MACE-MPA-0 (machine-learned potential) gives PdSi (P2_13, No. 198) a polycrystalline longitudinal sound velocity of 4.313 km/s, a polycrystalline shear wave velocity of 1.718 km/s and a Debye characteristic temperature from elastic data of 239.5 K.